Computed values

Formula; System; Method; Remark; Result
OH-terminated m-ZrO2(-111) (4.5 bridging OH nm⁻²); C atom (bonded to 2 H, C and Al, and to Zr of the surface) of intact adsorbed AlEt3, adsorbed at a surface density of 0.75 × 10¹⁴ per cm²; r2SCAN ΔSCF on r2SCAN+rVV10 geometries; "not checked against measurements; a bond of the surface opens"; "core-level C 1s binding-energy shift (relative to C bonded to 2 H, C and Al in gaseous AlEt3) -1.22 eV; initial-state part of the C 1s shift (relative to C bonded to 2 H, C and Al in gaseous AlEt3) 0.19 eV; final-state (screening) part of the C 1s shift (relative to C bonded to 2 H, C and Al in gaseous AlEt3) -1.41 eV"
α-cristobalite SiO2(101) surface with 4.9 single silanol groups per nm²; "C atom (in a molecule with no bond to the surface; bonded to 3 H and N) of intact adsorbed MeNHNH2, adsorbed at a surface density of 0.61 × 10¹⁴ per cm²"; PBEsol ΔSCF on r2SCAN+rVV10 geometries; not checked against measurements; core-level C 1s binding-energy shift (relative to C bonded to 3 H and N in gaseous MeNHNH2) 0.27 eV
Ru(0001) (clean surface); "C atom (in C7H9; bonded to 2 H and 2 C) of the adsorbed product of the step Ru(EtCp)2 → Ru(EtCp)* + EtCp*, adsorbed at a surface density of 0.99 × 10¹⁴ per cm²"; RPBE ΔSCF on r2SCAN+rVV10 geometries; "not checked against measurements; the product may have lower forms"; core-level C 1s binding-energy shift (relative to C bonded to 2 H and 2 C in gaseous Ru(EtCp)2, after adding the adsorbate-free surface's work function) -0.40 eV
hydroxylated monoclinic HfO2(-111), with 2.3 terminal OH and 2.3 bridging OH per nm²; "C atom (bonded to 3 H and B; one of 2 alike) of intact adsorbed BMe3, coverage 0.76 per nm²"; PBEsol ΔSCF on r2SCAN+rVV10 geometries; not checked against measurements; core-level C 1s binding-energy shift (relative to C bonded to 3 H and B in gaseous BMe3) -1.98 eV
clean (110)-oriented GaAs surface; "C atom (bonded to F and 2 C; one of 2 alike) of intact adsorbed hexafluorobutadiene, adsorbed at a surface density of 0.74 × 10¹⁴ per cm²"; r2SCAN ΔSCF on r2SCAN+rVV10 geometries; "not checked against measurements; less sure, as electrons probably drifted into a level that the hole pulls down"; "core-level C 1s binding-energy shift (relative to C bonded to 2 C and F in gaseous C4F6) -2.29 eV; final-state (screening) part of the C 1s shift (relative to C bonded to 2 C and F in gaseous C4F6) -2.08 eV"
bare β-Si3N4 (0001) surface; "C atom (in C5H5; bonded to H and 2 C; one of 4 alike) of reacted MgCp2 (split into C5H5Mg (on N and Si) and C5H5 (on Si)), adsorbed at a surface density of 0.67 × 10¹⁴ per cm²"; HSE06 ΔSCF on r2SCAN+rVV10 geometries; "not checked against measurements; the surface is metastable, as it has a lower form; other products may be lower"; core-level C 1s binding-energy shift (relative to C bonded to H, 2 C and Mg in gaseous MgCp2) -0.37 eV
hydroxylated wurtzite ZnO(0001), with 5.6 bridging OH per nm²; "C atom (in C2H3O2; bonded to 2 O and C) of the adsorbed product of the step OH* + AcOH → OAc* + H2O, coverage 0.92 per nm²"; r2SCAN ΔSCF on r2SCAN+rVV10 geometries; "not checked against measurements; the slab has an unscreened polarization field; the product may have lower forms; less sure, as electrons probably drifted into a level that the hole pulls down"; "core-level C 1s binding-energy shift (relative to C bonded to 2 O and C in gaseous AcOH) -3.46 eV; final-state (screening) part of the C 1s shift (relative to C bonded to 2 O and C in gaseous AcOH) -1.99 eV"
4H-carborundum; F_C–V_Si pair, 4H polytype, charge -3, on the Si site with 4 C at 1.88 to 1.89 Å and the C site with 4 Si at 1.88 to 1.90 Å, atom: C with 3 Si at 1.77 Å, 2.1 Å from the defect; PBEsol ΔSCF on r2SCAN geometries; such values missed their lab check; "core-level C 1s binding-energy shift (relative to the same site in the perfect crystal) -2.93 eV; core-level C 1s binding-energy shift (relative to the mean over C's sites in the perfect crystal) -2.96 eV"